Calculated properties

Within r2SCAN+rVV10, a neutral O monovacancy (V(O)) in MnC₄O₅N (C2/c, #15) is found to have a vacancy-induced change in total magnetic moment of 0.00 μB.
A neutral La monovacancy (V(La)) in La₂AuSb₄ (P4̄m2, #115) was studied in PBEsol, where its vacancy-induced change in total magnetic moment equals 0.00 μB.
A neutral Cd vacancy in HgCd2ZnO4 (I-4) was studied in r2SCAN, where its vacancy-induced change in total magnetic moment equals 0.00 μB.
A neutral Y monovacancy (V(Y)) in NaY₇Ag₂Si₆As₄ (R3m, #160) was studied in r2SCAN, where its vacancy-induced change in total magnetic moment equals 0.00 μB.
Within r2SCAN, a neutral Ag monovacancy (V(Ag)) in Li₃Ag₄Cd₆In₇S₂₀ (I4̄, #82) is found to have a vacancy-induced change in total magnetic moment of 0.00 μB.
Within r2SCAN+U, a neutral O vacancy in NiTa2O6 (P42/mnm) is found to have a vacancy-induced change in total magnetic moment of 0.00 μB.
Within r2SCAN, a neutral Sr monovacancy (V(Sr)) in SrCe₂O₄ (P6₃/mmc, #194) is found to have a vacancy-induced change in total magnetic moment of 0.78 μB.
A neutral Ni monovacancy (V(Ni)) in WNiPt (Ama2, #40) was studied in r2SCAN, where its vacancy-induced change in total magnetic moment equals 0.00 μB.
A neutral Te monovacancy (V(Te)) in Sr₂AgAsTe (P6₃/mmc, #194) was studied in r2SCAN+rVV10, where its vacancy-induced change in total magnetic moment equals 0.00 μB.
A neutral Bi monovacancy (V(Bi)) in LaBi₇Sc₇SbO₂₄ (R3, #146) was studied in r2SCAN, where its vacancy-induced change in total magnetic moment equals 1 μB.
Within r2SCAN+rVV10, a neutral Te monovacancy (V(Te)) in K₁₂Hg₂AsTe₅ (R3̄m, #166) is found to have a vacancy-induced change in total magnetic moment of 0.00 μB.
A neutral Se vacancy in CsTaMo3Se6S2 (P-6m2) was studied in r2SCAN+rVV10, where its vacancy-induced change in total magnetic moment equals 0.00 μB.